Simulation summary

alpha-quartz SiO2 in P3_221, (As(Si)–F(O)) defect complex, charge +1, spin 1/2, about C1 symmetry, nucleus: O with 2 Si at 1.61 to 1.63 Å, 3.13 Å from the atom with the most spin
functional: HSE06
remark: this charge is never the stable one
isotropic ¹⁷O hyperfine coupling a: -4.38 MHz
axial ¹⁷O hyperfine coupling b (A∥ = a + 2b): -1.60 MHz
quadrupole coupling eQVzz/h of ¹⁷O: -5.21 MHz
field-gradient asymmetry η: 0.28
net spin on the atom (in its Voronoi cell): 0.012 electrons
net s spin on the atom (in its PAW sphere): 0.001 electrons

reaction MoH2(cyclo[C(CHCH3)CHCHCHCH])(EtCp)* → MoH2(EtCp)* + cyclo[C(CHCH3)CHCHCHCH]* on Mo(110)
functional: harmonic transition-state theory on rev-vdW-DF2
remark: this method missed its lab check on barriers
log10 of the forward rate constant in s⁻¹ (200 °C): 10.4
log10 of the forward rate constant in s⁻¹ (300 °C): 10.9
log10 of the forward rate constant in s⁻¹ (400 °C): 11.2
log10 of the backward rate constant in s⁻¹ (300 °C, per site at unit coverages): 7.9